gaseous Cu(PF3), name: (trifluorophosphine)copper by ωB97M-V//ωB97X-D3(BJ) -> Cu 4s contribution to the orbital occupied by the extra electron at the optimized anion geometry 72 %, P 3p contribution to the orbital occupied by the extra electron at the optimized anion geometry 13 %, F 2p contribution to the orbital occupied by the extra electron at the optimized anion geometry 5 %, P 3s contribution to the orbital occupied by the extra electron at the optimized anion geometry 4 %, weight of the relaxed anion's excess-electron orbital outside the span of the occupied free-atom shells 5 %, root-mean-square (RMS) radius of the orbital occupied by the extra electron in the geometry-optimized anion 2.2 angstrom